{"formula": "rhombohedral Mo2S2TeSe", "sg": "#160", "case": "superlattice period 1 + 1", "xc": "DFT-LDA", "average volume per atom [Å3/atom]": 19}